At the r²SCAN level, neutral O_i in InZn2Ca2 (space group P4/mbm, #127) (30-atom cell) shows a N(E) within ~0.4 eV of E_F of 0.496 states/eV per atom.
According to GGA-PBEsol, a neutral Co-on-Na antisite in Na2CoSe2 (space group Ibam) (30-atom cell) (remark: not the ground state) has a N(E) within ~0.4 eV of E_F of 0.740 states/eV per atom, a spin polarisation of the electronic states near the Fermi level of -40.54 %, a net magnetic moment of the simulation cell (spin only) of 15.61 Bohr magnetons and a maximum local spin moment of 2.081 Bohr magnetons.
According to TM, neutral V_Sn (next to 4 Si) in SnSi4C (space group Cm, #8) (36-atom cell) has a N(E) within ~0.4 eV of E_F of 0.222 states/eV per atom.
At the HISS level, GaZnMg (space group C2/m, #12) shows a N(E) within ~0.4 eV of E_F of 0.248 states/eV per atom.
According to GGA-PBEsol, neutral Ti_i in Ti3NbO8 (space group Pmm2, #25) (24-atom cell) (remark: doubtful: the cell isn't fully relaxed) has a N(E) within ~0.4 eV of E_F of 0.663 states/eV per atom.
At the r²SCAN level, Mg_Cu in Cu2GeTe3 (copper germanium telluride) (space group Cm, #8) (1 in 10) shows a N(E) within ~0.4 eV of E_F of 0.197 states/eV per atom.
According to GGA-PBEsol, Mo_Hf (14-fold site) in CoHf6P2 (space group P31m, #157) (1 in 18) has a N(E) within ~0.4 eV of E_F of 0.689 states/eV per atom.
At the GGA-PBEsol level, Si_In (next to 11 Ag and 1 In) in In3Ag13 (space group Amm2, #38) (1 in 6) shows a N(E) within ~0.4 eV of E_F of 0.267 states/eV per atom.
At the r2SCAN+SOC level, AlZr3S (space group Cmcm, #63) shows a N(E) within ~0.4 eV of E_F of 0.639 states/eV per atom.
According to r2SCAN+D3(BJ), V7NbB8 (space group C2, #5) has a N(E) within ~0.4 eV of E_F of 0.340 states/eV per atom.
According to optB88-vdW, Zn4AuSr2Ge3 (space group C222, #21) has a N(E) within ~0.4 eV of E_F of 0.331 states/eV per atom.
At the DFT-LDA level, Al4OsNiB4 (space group P4/m, #83) shows a N(E) within ~0.4 eV of E_F of 0.230 states/eV per atom.
At the GGA-PBEsol level, Ge_Bi in Ru2BiLaO6 (space group R3, #146) (1 in 4) (remark: doubtful: the average over energy may be far from the value at the Fermi level itself, and can even change the other way) shows a N(E) within ~0.4 eV of E_F of 0.709 states/eV per atom.
According to HSE12, CaSr7Sb2As2 (space group Immm, #71) (close pair) has a N(E) within ~0.4 eV of E_F of 0.384 states/eV per atom.
According to GGA-PBEsol, neutral H_i in Ni3Pt4V (space group I4/mmm, #139) (32-atom cell) has a N(E) within ~0.4 eV of E_F of 1.251 states/eV per atom, a spin polarisation of the electronic states near the Fermi level of -12.75 % and a maximum local spin moment of 0.379 Bohr magnetons.
At the WC level, neutral V_Sr (site 1 of 2) in In12ScSr3 (space group P4/mmm, #123) (32-atom cell) shows a N(E) within ~0.4 eV of E_F of 0.543 states/eV per atom.
According to DFT-LDA, Ca substituting for Np in NpAl3 (space group Pm-3m) (1 in 8) (remark: not the ground state) has a N(E) within ~0.4 eV of E_F of 1.541 states/eV per atom, a spin polarisation of the electronic states near the Fermi level of 62.46 %, a net magnetic moment of the simulation cell (spin only) of 26.89 Bohr magnetons and a maximum local spin moment of 3.273 Bohr magnetons.
According to r2SCAN-L, Nb substituting for Pt (site 5 of 5) in Pt5Se9Te (space group P1) (1 in 10) has a N(E) within ~0.4 eV of E_F of 0.306 states/eV per atom.
According to GGA-PBEsol, a neutral Pt-on-Ga antisite in FePt2Ga (space group I4/mmm) (32-atom cell) has a N(E) within ~0.4 eV of E_F of 0.789 states/eV per atom, a spin polarisation of the electronic states near the Fermi level of -64.40 %, a net magnetic moment of the simulation cell (spin only) of 27.12 Bohr magnetons and a maximum local spin moment of 3.057 Bohr magnetons.
According to r2SCAN+SOC, W13ZrB14 (space group C2, #5) has a N(E) within ~0.4 eV of E_F of 0.348 states/eV per atom.
At the optB88-vdW level, Hf_Zr (site 3 of 7) in TaZr7C4N4 (space group Pm, #6) (1 in 21) shows a N(E) within ~0.4 eV of E_F of 0.314 states/eV per atom.
At the r2SCAN+SOC level, Ta_Y in ThSi2-type yttrium disilicide (5.56% Ta) shows a N(E) within ~0.4 eV of E_F of 0.423 states/eV per atom.
According to GGA-PBEsol, NdGa6 (space group P4/nbm) has a N(E) within ~0.4 eV of E_F of 1.043 states/eV per atom, a spin polarisation of the electronic states near the Fermi level of 73.61 % and a maximum local spin moment of 3.279 Bohr magnetons.
At the r²SCAN level, GaAl2Cu2NiZrSc2 (space group Amm2, #38) shows a N(E) within ~0.4 eV of E_F of 0.517 states/eV per atom and a mixing energy relative to Sc2ZrNiCu2Al3 and Sc2ZrNiCu2Ga3 in the Amm2 structure of -0.677 meV atom⁻¹.